DFT results

At the optB88-vdW on rev-vdW-DF2 geometries level, an ordered monolayer of the alcohol C8H18O (R-OH → RO* + H*, R = octyl, H* on a surface anion) on bare w-ZnO(10-10) (grafting density 3.98 molecules/nm², 2 per simulation cell) (remark: this kind of calculation missed its lab check; such changes were mostly too negative; protons moved, so the layer isn't quite the equation's product) shows a work function shift ΔΦ on coating (vacuum-level step, excluding band bending) of -0.97 eV.
According to r2SCAN+rVV10 on rev-vdW-DF2 geometries, an ordered monolayer of the alkene C20H40 (Ge-H* + R-CH=CH2 → Ge-CH2CH2R*, R = octadecyl) on (111)-oriented germanium passivated with one hydrogen atom on each topmost atom (grafting density 4.81 molecules/nm², 2 per simulation cell) (remark: this kind of calculation missed its lab check; such changes were mostly too negative) has a work function shift ΔΦ on coating (vacuum-level step, excluding band bending) of -0.90 eV.
At the BEEF-vdW on rev-vdW-DF2 geometries level, an ordered monolayer of the thiol C2H6S (R-SH → RS* + H*, R = ethyl, H* on a surface anion) on clean AlN(10-10) (grafting density 3.24 molecules/nm², 1 per simulation cell) (remark: this kind of calculation missed its lab check; such changes were mostly too negative) shows a work function shift ΔΦ on coating (vacuum-level step, excluding band bending) of -0.78 eV.
According to r2SCAN+rVV10 on rev-vdW-DF2 geometries, an ordered monolayer of the phosphonic acid C10H6F17O3P (R-PO(OH)2 → RPO3H* + H*, R = 1H,1H,2H,2H-perfluorodecyl, H* on a surface anion) on bare tetragonal SrTiO3(001), SrO-ended (grafting density 3.3 molecules/nm², 1 per simulation cell) (remark: this kind of calculation missed its lab check; such changes were mostly too negative; protons moved, so the layer isn't quite the equation's product; includes a rearrangement of the surface) has a work function shift ΔΦ on coating (vacuum-level step, excluding band bending) of 3.19 eV.